Calculated properties

We ran HSE06 on r2SCAN geometries on an O atom (neighbours Ga at 1.89 Å (which has 4 O), Ga at 1.92 Å (5 O), Zn at 1.92 Å (4 O); H at 2.25 Å; 2.25 Å from the defect) at interstitial H (charge -1; as H on metal; nearest metals Ga at 1.6 Å, Ga at 1.7 Å, Ga at 2.8 Å, Ga at 3.0 Å and Ga at 3.1 Å) in gallium zinc oxide (amorphous, 5 Ga per 1 Zn) (remark: such values missed their lab check; a learned potential made the glass; usually not the lowest form at this charge) and found that its electric quadrupole coupling constant C_Q of the O-17 nucleus is 5.62 MHz and its EFG asymmetry parameter η is 0.58.

We ran LAK on r2SCAN geometries on a Zn atom (bonded to 4 O at 1.89 to 2.11 Å) in amorphous 1:3:2 indium-gallium-zinc oxide (pristine, quenched model 8) (remark: such values missed their lab check; a learned potential made the glass) and found that its ⁶⁷Zn NMR quadrupolar coupling parameter C_Q is -23.0 MHz.

When vacancy-compensated Li-doped zinc-blende Zn₀.₆₇Mg₀.₃₃O (4.17% of cation sites substituted, 2.08% of O sites vacant) (fully relaxed, single Zn₃₀Mg₁₆Li₂O₄₇ SQS) is calculated with LDA (remark: not checked against measurements), the ΔE relative to wurtzite is 29.3 meV per formula unit.

When an O vacancy near the interface of SiO₂ with the polar basal-plane faces of 4H-SiC, model 3 (a-SiO₂, 1.1 Å from interface 1 with the Si-terminated (0001) face of 4H-SiC, 2-Si-bonded site) is calculated with HSE (remark: one site in one model; one charge is only metastable; this method missed its lab check), the ε_vert(-1 → 0) − E_VBM of 4H-SiC is 2.72 eV, the structural relaxation energy after vertical charging, q = -1 to q = 0 is 0.83 eV and the ΔQ (0/-1) is 4.9 amu^½ Å.

When an isolated 1.29 nm thick (001) slab of Pt₂Si (I4/mmm) (9-atomic-layer slab, Si termination on both surfaces, 300 K, current ∥ [010]) is calculated with PBEsol on rescaled r2SCAN geometries (remark: not checked against measurements), the ballistic conductance per unit width G/W is 6.67 G₀/nm, the Sharvin conductance per unit cross section G_Sh/A is 0.402 ×10¹⁵ S/m², the per-area ballistic conductance ratio (G/A)/(G/A)_bulk is 0.804 and the fraction of bulk conductivity at the same constant scattering time is 0.511.

We ran GGA-PBEsol on a platinum adatom on rhodium (110) and found that its closest Rh separation at the energetically most favourable adsorption site is 2.57 Å, its Δz from the clean surface's topmost atom, at the most stable binding site is 1.28 Å, its atoms-in-molecules (AIM) charge at the lowest-energy site is -0.31 e and its absolute value of the Hirshfeld-projected spin moment on the adatom, most stable site is 0.00 μB.

When an ordered monolayer of the thiol C7H8S (R-SH → RS* + ½ H2, R = benzyl) on bare RuAl(110) (3.99 molecules per nm², 2 per cell) is calculated with rev-vdW-DF2 (remark: not checked against measurements; r2SCAN+rVV10's magnetism here may be an artefact), the ΔE_rxn per molecule (vs uncoated surface + gas, negative if favourable) is -2.55 eV, the SAM formation energy per area vs the unfunctionalized surface and gas-phase precursor (favorable when negative) is -10.2 eV/nm² and the surface work function prior to functionalisation is 4.95 eV.

When the reaction CH3CH(CH3)OH* → CH3CH(CH3)O* + H* on Mo(110) precovered with 1.7 PhEt per nm² (1.75 nm² cell, PhEt: ethylbenzene) is calculated with harmonic transition-state theory on rev-vdW-DF2 (remark: this method missed its lab check on clean surfaces' barriers; the search may have missed a lower arrangement of the layer; may be too fast, as any rise to the separated fragments isn't counted), the log10 k_fwd (s⁻¹) at 200 °C is 12.0, the log10 k_fwd (s⁻¹) at 300 °C is 12.2 and the log10 k_fwd (s⁻¹) at 400 °C is 12.3.